Mn3Ca5O8 (#22); HSE06; calculated bandgap energy: 4.03 eV
Bi2Tl3O4Br3 (#123); r²SCANh; calculated bandgap energy: 2.52 eV